DFT results

According to r²SCAN+rVV10, BaMnSe4Si [P21/m] (absolute temperature 300 K) has a frequency below which heat is carried (50%) of 32 cm-1 and a frequency below which heat is carried (90%) of 92 cm-1.

According to r²SCAN+SOC, electrons in Mg2Sn2As3P [C2] has a Seebeck coefficient at 600 K (doping 1e+18 per cm³) of -318 μV/K, a Seebeck coefficient at 600 K (doping 1e+19 per cm³) of -148 μV/K and a Seebeck coefficient at 600 K (doping 1e+20 per cm³) of -110 μV/K.